Simulation summary

r2SCAN+U predicts that CdMnFe4O8 (space group F-43m) has a largest local moment of 4.01 μ_B, a spontaneous magnetization of 1.08 T and a FM stabilisation energy against the most favourable competing order of -90 meV per magnetic atom.